Calculated properties

Task: estimate the PBE result for a neutral Mg vacancy (VMg) in Mg3ZnO4 (Pm-3m, cubic) (32-atom cell, from the pure elements).
Answer: E_form 7.28 eV

Task: estimate the PBEsol result for a neutral Se vacancy in a sheet of HfSeTe (36-atom cell, from the pure elements).
Answer: E_form 3.39 eV

Task: estimate the WC result for a neutral Sb antisite on the As site (SbAs) in Ga3AsSb2 (Cm, monoclinic) (30-atom cell, from the pure elements) (remark: doubtful: it includes the strain energy of another functional's geometry).
Answer: E_form 0.18 eV

Q: What does LDA give for a neutral In vacancy (VIn) in zincblende InSb (F-43m, cubic) (32-atom cell, Sb-rich) (remark: doubtful)?
A: The E_form is 2.13 eV.